Computed values

crystal & space group & case & method & average distance between Zr and its 2 nearest neighbours [Å] & average distance between Hf and its 2 nearest neighbours [Å] \\
\hline
monoclinic C1 Cd1 Hf1 Zr1 & C2/m & m/n superlattice, m = 2, n = 2 & DFT (r2SCAN) & 2.276 & 2.259 \\